Calculated properties

| Crystal | Case | Theory | Remark | Result |
|---|---|---|---|---|
| the aqueous equilibrium [WO2(O2)(OH)]⁻ + H2O2 ⇌ [WO(O2)2(OH)(H2O)]⁻ | ligand, in any protonation state: peroxide | PBE0-D3(BJ)/SMD//B3LYP-D4 with no outer waters | not checked against measurements, and ωB97M-V/SMD's mean absolute error on binding constants is 8.1 log units | log10 of the equilibrium constant at 25 °C 3.7 |
| complexation of aqueous [RuO2F2(H2O)2] by HF to form [RuOF3(OH)(H2O)] with loss of H2O | - | ωB97M-V/SMD//B3LYP-D4 with 12 explicit outer waters | not checked against measurements, and ωB97M-V/SMD's mean absolute error on binding constants is 1.8 log units; a closed shell was kept, though an open one is lower | log10 of the equilibrium constant at 25 °C -12.0; standard Gibbs energy of reaction at 25 °C 68.4 kJ/mol |
| the aqueous equilibrium [TiF(OH)3(H2O)2] + HF ⇌ [TiF2(OH)2(H2O)2] + H2O | - | LC-ωPBE-D3(BJ)/SMD//B3LYP-D4 with no outer waters | not checked against measurements, and ωB97M-V/SMD's mean absolute error on binding constants is 8.1 log units | log10 of the equilibrium constant at 25 °C 10.9 |
| substitution step from [Ta(O2)2(OH)2(H2O)]⁻ to [Ta(O2)3(H2O)2]⁻ in water (H2O2 consumed, H2O released) | ligand, in any protonation state: peroxide | r²SCAN-D4/SMD//B3LYP-D4 with 12 explicit outer waters | not checked against measurements, and ωB97M-V/SMD's mean absolute error on binding constants is 1.8 log units | log10 of the equilibrium constant at 25 °C 4.4 |
| binding of C2H4O2 to [TiO(OH)4]²⁻ in water to give [TiO(C2H3O2)(OH)3(H2O)]²⁻ | ligand, in any protonation state: acetate | r²SCAN-D4/SMD//B3LYP-D4 with no outer waters | not checked against measurements, and ωB97M-V/SMD's mean absolute error on binding constants is 8.1 log units | log10 of the equilibrium constant at 25 °C 6.2 |
| substitution step from [TaF5(OH)]⁻ to [TaF6]⁻ in water (HF consumed, H2O released) | - | r²SCAN-D4/SMD//B3LYP-D4 with no outer waters | not checked against measurements, and ωB97M-V/SMD's mean absolute error on binding constants is 8.1 log units | log10 of the equilibrium constant at 25 °C 8.2 |
| the aqueous equilibrium [Sb(OH)4]⁻ + C2H5NO2 ⇌ [Sb(C2H4NO2)(OH)3]⁻ + H2O | ligand, in any protonation state: glycinate | PBE0-D3(BJ)/SMD//B3LYP-D4 with no outer waters | not checked against measurements, and ωB97M-V/SMD's mean absolute error on binding constants is 8.1 log units | log10 of the equilibrium constant at 25 °C 4.8 |
| the aqueous equilibrium [Hf(OH)2(H2O)6]²⁺ + H3PO4 ⇌ [Hf(HPO4)(H2O)6]²⁺ + 2 H2O | ligand, in any protonation state: phosphate | LC-ωPBE-D3(BJ)/SMD//B3LYP-D4 with no outer waters | not checked against measurements, and ωB97M-V/SMD's mean absolute error on binding constants is 8.1 log units | log10 of the equilibrium constant at 25 °C 10.0 |